{"formula": "ilmenite TiNiO3", "xc": "B3LYP", "remark": "the highest of several in any direction", "LO phonon at Γ [cm⁻¹]": 773}
{"formula": "Ca2MgSi2O7", "sg": "P-421m", "xc": "DFT-HSE06", "calculated least direct gap [eV]": 6.75}
{"formula": "CrF2", "sg": "P2_1/c, no. 14", "xc": "HSEsol", "calculated band gap [eV]": 3.82}
{"formula": "KH", "sg": "Fm-3m", "xc": "vdW-DF3-opt2", "lattice constant a [Å]": 5.599, "observed": "a = 5.708 Å (fcc)"}